Calculated properties

| formula | theory | remark | result |
|---|---|---|---|
| film of P2_1/c La2Si2O7(001) on R-3m RbDyO2(10-11) | r2SCAN+rVV10 with HSE06 band edges | 4f levels left out | VBM of La2Si2O7 relative to RbDyO2 -1.73 eV; CBM of La2Si2O7 relative to RbDyO2 0.19 eV |
| film of R-3m MgAl2Se4(0001) on Pmc2_1 ScAlN2(010) [wurtzite (10-10)] | r2SCAN+rVV10 with HSE06 band edges | - | VBM of MgAl2Se4 relative to ScAlN2 -0.87 eV; CBM of MgAl2Se4 relative to ScAlN2 -3.12 eV |